DFT results

r2SCAN+U gives monoclinic RbCoMnO4 [P21/m, #11] a K0 of 94 GPa. PBEsol with the coupling to phonons predicts that monoclinic Hf3Ti2NbN6 [C2/m, #12] has an electronic heat capacity coefficient γel of 20.53 mJ/(mol K²). the Bethe-Salpeter equation for an X-ray absorption spectrum (on r2SCAN's bands) predicts that orthorhombic PHF4 [Cmcm, #63] has a Bethe–Salpeter P 1s photoabsorption cross section at the lowest-energy peak of 0.58 Mb. r2SCANh predicts that orthorhombic TiSnWO6 [Pna21, #33] has a computed band-gap energy of 2.74 eV. G0W0 with the Bethe-Salpeter equation (from r2SCAN) gives trigonal LaGaN2 [P3121, #152] a lowest direct exciton energy (G0W0+BSE) of 3.87 eV and a computed exciton binding energy included in the optical gap of 0.21 eV. r2SCAN gives hexagonal Si2Te3 [P63/mmc, #194] a principal plasma energy ratio ħω_p,mid/ħω_p,max of 1, a total solar absorptance of a smooth, flat surface of 54 %, a −ε′/ε″ (1550 nm) of 0.06, a reflectance at 1550 nm of 63 % and a reflectance difference between polarizations at 1550 nm of 33 points. r2SCAN, with independent particles predicts that tetragonal CaRe4B4 [P42/n, #86] has an imaginary part of the film's refractive index at 193 nm of 2.09, a real part of the film's complex refractive index at 193 nm of 1.96 and a film thickness required to reach an optical density of 3 at 193 nm of 51 nm. r2SCAN predicts that rhombohedral Li2BeNb4O8 [R-3m, #166] has a K0 of 175 GPa. r2SCANh predicts that monoclinic NaTaNb2O5F6 [C2/c, #15] has an optical dielectric constant of 2.98, a frequency of the softest optical mode at the Brillouin-zone center of 28 1/cm and a highest Γ-point phonon frequency including LO–TO splitting of 963 1/cm. r2SCAN gives monoclinic NaCaTiTaO6 [P21, #4] a total magnetic moment per atom of 0.00 μB per atom. Boltzmann equation in r2SCAN+rVV10 predicts that cubic ordered Mg0.25Hg0.75Se [P-43m, #215] (temperature: 300) has a mean relative phonon linewidth at 300 K (dispersion-corrected r2SCAN) of 11.6 %. HSE06 with independent particles, at long wavelengths predicts that AgCu2TaSe4 [P-42m] (wavelength: 193) has a n(0) (HSE06, IPA) of 2.52 and a static birefringence Δn (HSE06, IPA) of 0.073. r2SCAN predicts that rhombohedral CaAu3HgBi [R3m, #160] has a total magnetic moment per atom of 0.00 μB per atom. Eliashberg theory (on r2SCAN's linear response, with PBEsol's spin-orbit correction) predicts that Ta8W [P-31m] (spin-orbit: if heavy) has an isotropic Eliashberg Tc of 6.3 K, an anisotropic Eliashberg Tc with the r2SCAN functional (incl. SOC correction, if any) of 6.5 K, a λ of 0.85, an ω_log (r2SCAN, with any SOC correction) of 12.9 meV, a Sommerfeld constant from r2SCAN with any spin-orbit coupling correction included of 45.15 mJ/(mol K²) and a r2SCAN London penetration depth λL in the clean limit, including any SOC correction of 43 nm. r2SCAN predicts that tetragonal Si2C [P42/ncm, #138] has a density of 2.70 g/cm³, an energy above the convex hull of competing phases of 231 meV atom⁻¹ and a cohesive energy (E_coh) of 5.62 eV atom⁻¹. r2SCAN gives the trigonal CrNiSb2(02-21) surface [P-3m1, #164] a vacuum work function of 4.51 eV. PBEsol gives the (0001) surface of V2Au3N [P-3m1] a vacuum work function of 5.30 eV. HSEsol predicts that HgSn2Se3 [R3m] has a total magnetic moment per atom of 0.00 μB per atom. r2SCAN predicts that α-SeO2 has a shear modulus G of 13 GPa and a Young's modulus (Y) of 33 GPa. r2SCAN predicts that KSrSbO3 [P213] has a computed minimum vertical gap between the valence and conduction bands of 4.19 eV. r2SCAN gives orthorhombic PtSnSe [Pca21, #29] an atomic volume of 21.0 Å^3/atom. r2SCAN gives SbAsSe3 [P21/c] a total magnetic moment per atom of 0.00 μB per atom. r2SCAN gives the (101) surface of Y2Au6Cd [Immm] an E_surf of 1.09 J m⁻². HSE06 gives monoclinic TlPbCuSiO4 [Pc, #7] a lattice thermal conductivity along the most conductive direction at 300 K from the Boltzmann transport equation with HSE06 of 0.57 W/mK. the Boltzmann equation for a metal (on r2SCAN's electron-phonon coupling, with PBEsol's spin-orbit correction) gives tetragonal Ta3Ga2 [P4/mbm, #127] (spin-orbit: if heavy) a resistivity due to electron-phonon scattering at 300 K of 18.90 μΩ·cm, a ρph(300 K) along the best-conducting direction (r2SCAN, SOC-corrected where applicable) of 11.23 μΩ·cm, a resistivity along the most resistive direction divided by that along the least resistive (r²SCAN, any spin-orbit correction included) of 2.56, an electron λ_mfp (300 K, r2SCAN, any SOC correction applied) of 11.1 nm, a τ_Drude (300 K, r2SCAN, SOC-corrected where applicable) of 19.4 fs and an electrical resistivity of a square nanowire 8 nm wide at 300 K (r2SCAN, with any SOC correction) of 22.4 μΩ·cm. r2SCAN gives the Mn5Si3-type Zr5Si3(10-10) surface [P63/mcm, #193] an E_surf of 2.16 J m⁻². HSE06 predicts that cubic SbAs3O6 [P213, #198] has a formation energy of -1.16 eV atom⁻¹. r2SCAN gives the orthorhombic La3AlPo6(131) surface [Cmc21, #36] an E_surf of 0.40 J m⁻². BSE on r2SCAN predicts that monoclinic Mg3Si(BO3)2(CO3)2 [C2, #5] has a B K-edge linear dichroism of 27.90 Mb. r2SCAN gives the monoclinic Ti2PoO6(10-1) surface [C2, #5] an E_surf of 0.64 J m⁻². r2SCAN gives ScNb4C4N [P3m1] a formation energy of -0.87 eV atom⁻¹. r2SCAN gives LiPd2Ag2 [P63/mmc] (spin-orbit: if heavy) a phonon-limited resistivity along the most conductive direction at 300 K of 2.97 μΩ·cm, a ratio of the largest to the smallest principal resistivity of 2.68, a phonon-limited resistivity at 77 K from the Ziman formula (r2SCAN, including any spin-orbit correction) of 0.64 μΩ·cm, a relative increase in electron-phonon resistivity with temperature at 300 K in r²SCAN (spin-orbit correction included, if any) of 0.359 % per K, a τ_Drude (300 K, r2SCAN, SOC-corrected where applicable) of 33.2 fs and a plasma frequency ωp (r²SCAN, with any spin-orbit correction) of 6.27 eV.